DFT results

We ran DFT-r2SCAN on indium substituting for copper in chalcopyrite-type CuPN2 (1 in 8) and found that its lattice constant a is 4.587 Å, its lattice constant c is 7.621 Å, its mean distance from the doped site to its 4 nearest neighbours is 2.357 Å and its change in volume per atom is 5.054 %.
When the (0 0 1) surface of monoclinic Au2CuSn4 in C2/m, no. 12 (11.7 Å film) is calculated with HSE12, the calculated band gap is 0.0 eV.
We ran PET-OMAD-S (machine-learned potential) on orthorhombic AgSbS2 (silver antimony sulfide) in Pnma, no. 62 and found that its bulk modulus is 43 GPa.
We ran DFT-r2SCAN on cubic EuHg in Pm-3m, no. 221 and found that its calculated band gap is 0.0 eV.
We ran BLYP on the (0 1 0) surface of orthorhombic Fe2Pt3 in Fdd2, no. 43 (6.5 Å film) (remark: doubtful: it includes the strain energy of another functional's geometry) and found that its surface energy is 1.7 J/m2.
We ran DFT-PBEsol on the (1 0 0) surface of orthorhombic KP (potassium monophosphide) in P212121, no. 19 (15.0 Å film) and found that its ionization energy is 2.5 eV.
We ran DFT-PBEsol on Ti substituting for V in Hf2VN3 in P-3m1 (1 in 4) (remark: doubtful) and found that its substitution energy is -1.7 eV.
When hexagonal Hf3Zr3GaSb2 in P-62m, no. 189 is calculated with GAM (remark: doubtful: it includes the strain energy of another functional's geometry), the energy of formation is -0.5 eV/atom.
We ran optPBE-vdW on aluminum substituting for tin in tetragonal Ag2MnSnS4 in I-4, no. 82 (1 in 4) (remark: doubtful) and found that its net spin moment of the cell is 0.001 μB and its largest spin moment on one atom is 4.045 μB.
When the (1 1 0) surface of tetragonal BaSr2Zn in P4/mmm, no. 123 (11.2 Å film) is calculated with optB88-vdW (remark: doubtful: it includes the strain energy of another functional's geometry), the surface energy is 0.7 J/m2.
We ran PET-OMat-S (machine-learned potential) on a neutral tellurium-site vacancy (site 7 of 7) in rhombohedral ordered CdSe0.125Te0.875 in R3m, no. 160 (48-atom cell, from the pure elements) and found that its defect formation energy is 2.5 eV.
When indium substituting for gallium (site 1 of 2) in monoclinic Cu11Ga3 in Pm, no. 6 (1 in 6) is calculated with DFT-HSE06, the density of states within about 0.4 eV of the Fermi level is 0.240 states/eV per atom.
When the (111) surface of L12 Pt3Sn in Pm-3m (6.9 Å film) is calculated with DFT-PBEsol, the density of states within about 0.2 eV of the Fermi level is 0.889 states/eV per atom.
When the (0 0 1) surface of α-cristobalite silica in P41212, no. 92 (12.3 Å film) is calculated with DFT-r2SCAN, the surface energy is 2.2 J/m2. When SiO2 (phase not stated) is measured, the mean surface energy is 0.307 J/m² (silica).
We ran DFT-PBEsol on the (1 1 0) surface of tetragonal Nb4VMn5 in P4/mmm, no. 123 (6.3 Å film) (remark: doubtful) and found that its net moment is 0.4 μB/atom.
When the (11-20) surface of hexagonal CePdSb in P63/mmc, no. 194 (6.8 Å film) is calculated with DFT-PBEsol, the calculated band gap is 0.0 eV.
We ran r²SCAN+SOC on trigonal CsTlTe in P3m1, no. 156 and found that its mean electron mass is 0.81 m_e.
We ran DFT-r2SCAN on the (1 1 0) surface of tetragonal CoNi2Cu2Al5 in P4mm, no. 99 (8.2 Å film) and found that its work function is 4.7 eV.
We ran DFT-HSE06 on the (1 0 0) surface of tetragonal Fr2RbNbTe4 in I-42m, no. 121 (13.8 Å film) (remark: doubtful: the cells may differ in a second way, such as a distortion that only some of them made, so their differences needn't come from the stated change) and found that its calculated band gap is 1.8 eV.
When a neutral strontium-site vacancy in tetragonal Sr2ZrTiO6 in I4/m, no. 87 (30-atom cell) is calculated with HSEsol (remark: doubtful: the moment doesn't fit the electron count, so bands are partly filled on this k-mesh), the calculated widest gap near the Fermi level is 3.591 eV, the calculated gap between filled and empty levels is 0.000 eV, the net spin moment of the cell is 0.998 μB and the largest spin moment on one atom is 0.106 μB.
We ran r²SCAN+rVV10 on F substituting for O (site 4 of 5) in ScAlTiO5 in Cmc21 (1 in 30) and found that its calculated widest gap near the Fermi level is 3.335 eV and its calculated gap between filled and empty levels is 0.364 eV.
When a (010) film of MgCdZn3Te5 (about 9 Å thick (on the ordered crystal's own axes), with O for the outermost Te) is calculated with DFT-r2SCAN, the electron affinity is 3.9 eV.
We ran DFT-PBEsol on MnSi2 in I4/mmm and found that its lowest optical phonon at the zone centre (negative if imaginary) is 281.0 cm⁻¹.
When neutral niobium on the nickel site in hexagonal Nb2Ni3Si in P63/mmc, no. 194 (36-atom cell) is calculated with DFT-r2SCAN, the mean outward shift of the defect site's first shell of neighbours is 0.064 Å and the largest shift of a host atom is 0.143 Å.